Computed values

According to DFT-r2SCAN, a Rb substitutional on Ba in rhombohedral TiBaO3 (1 in 9) has a highest spin moment of any atom of 0.044 Bohr magnetons.
According to DFT-r2SCAN, the (010) surface of BaVSn2F8 (P-1) (16.5 Å film) has a highest spin moment of any atom of 2.410 Bohr magnetons.
At the GAM level, MoPO4 (Cmcm, orthorhombic) (remark: not the ground state) shows a highest spin moment of any atom of 2.636 Bohr magnetons.
At the DFT-r2SCAN level, CoS2O6F2 (P-3, trigonal) shows a highest spin moment of any atom of 2.687 Bohr magnetons.
At the DFT-r2SCAN level, the (100) surface of NaFeF3 (Pnma) (11.3 Å film) shows a highest spin moment of any atom of 3.547 Bohr magnetons.
According to DFT-PBEsol, the (010) surface of Li2UBr6 (C2/m) (11.7 Å film) has a highest spin moment of any atom of 1.919 Bohr magnetons.
At the DFT-r2SCAN level, a Zr substitutional on Ba (6-fold site) in palmierite-type V2Ba3O8 (16.7% Zr) (remark: doubtful: two programs disagree under PBEsol) shows a highest spin moment of any atom of 1.504 Bohr magnetons.
According to SOGGA, the (110) face of strontium vanadium oxide SrV3O8 (C2/m, monoclinic) (14.0 Å film) has a highest spin moment of any atom of 0.828 Bohr magnetons.